First-principles data

cubic NaCaAlH$_6$ [F$\bar{4}$3m, #216] was studied in r2SCAN meta-GGA, where its CBM effective mass equals 0.55 mₑ.
tetragonal InAl$_2$P$_2$Sb [I$\bar{4}$m2, #119] was studied in r2SCAN meta-GGA, where its CBM effective mass equals 0.38 mₑ.
orthorhombic InSbSe$_3$ [Cmc2$_1$, #36] was studied in r²SCAN+D4, where its CBM effective mass equals 0.29 mₑ.
triclinic NaBaAgSnTe$_3$S [P1, #1] was studied in TASK, where its CBM effective mass equals 0.60 mₑ.
orthorhombic ordered Ba$_{0.5}$Sr$_{0.5}$O$_2$ [Cmmm, #65] was studied in DFT (PBEsol), where its CBM effective mass equals 0.58 mₑ.
Within AM05, tetragonal AuScTe$_2$ [I$\bar{4}$2d, #122] is found to have a CBM effective mass of 0.64 mₑ.
Within DFT-LDA, tetragonal KGaGeS$_4$ [I$\bar{4}$, #82] is found to have a CBM effective mass of 0.39 mₑ.
Within r2SCAN meta-GGA, tetragonal NaBaSeF [P4/nmm, #129] is found to have a CBM effective mass of 0.35 mₑ.
Within r2SCAN meta-GGA, orthorhombic Rb$_3$AuI$_2$ [Immm, #71] (remark: doubtful) is found to have a CBM effective mass of 1.13 mₑ.
Within DFT (PBEsol), monoclinic GeSbF$_5$ [C2/c, #15] is found to have a CBM effective mass of 0.51 mₑ.
CaBiS2Br [C2/m] was studied in TASK, where its CBM effective mass equals 0.49 mₑ.
cubic HfTi$_3$Rh$_4$As$_4$ [P$\bar{4}$3m, #215] was studied in SOGGA11, where its CBM effective mass equals 0.69 mₑ.
Within r²SCAN+rVV10, rhombohedral ordered PbSe$_{0.8}$Te$_{0.2}$ [R3m, #160] is found to have a CBM effective mass of 0.35 mₑ.
Within r2SCAN meta-GGA, tetragonal Ba$_2$YO$_3$F [P4/nmm, #129] is found to have a CBM effective mass of 0.69 mₑ.
Within r2SCAN meta-GGA, KCsO [P4/nmm] is found to have a CBM effective mass of 0.55 mₑ.
Within r2SCAN meta-GGA, CsRbPb2Cl6 [Pmn21] is found to have a CBM effective mass of 0.85 mₑ.